Simulation summary

Formula	Symmetry	System	Method	Remark	(0/−) charge transition level above the VBM [eV]	(0/−) charge transition level below the CBM [eV]	(−/2−) charge transition level above the VBM [eV]	(−/2−) charge transition level below the CBM [eV]
ordered Ga0.25Al0.75P	P-43m, No. 215	point defect H_{P}, ordered alloy	HSE06	a charge may not be stable	2.16	0.15	2.20	0.11